Simulation summary

| crystal | space group | case | functional | n(318 nm) | 318 nm birefringence |
|---|---|---|---|---|---|
| Ba2UO2Br2F4 | I4/mmm, no. 139 | gap: HSE06, wavelength: 318, thickness: 500 | r²SCAN with independent particles and HSE06's gap, at 318 nm | 1.85 | 0.124 |